First-principles data

SrV3O7 in Pmmn, P substituting for O (2-fold site), 1 in 28 by DFT-r2SCAN → total magnetization of the cell 11 μ_B, largest atomic spin magnetic moment 0.780 μ_B
D022 VPt3, As atom occupying a Pt lattice site (As_Pt) (site 2 of 2), substituted fraction x = 1/24 by r2SCAN+D3(BJ) (remark: doubtful) → total magnetization of the cell 10.68 μ_B
monoclinic Bi2Sb2SeTe5 in C2/m, Mn atom occupying a Bi lattice site (MnBi), substituted fraction x = 1/6 by r2SCAN+D3(BJ) (remark: doubtful: the moment doesn't fit the electron count, so bands are partly filled on this k-mesh) → total magnetization of the cell 4.222 μ_B, largest atomic spin magnetic moment 4.340 μ_B
L12 NbRu3, Mn atom occupying a Nb lattice site (MnNb), substituted fraction x = 1/8 by DFT-PBEsol (remark: doubtful) → total magnetization of the cell 0.550 μ_B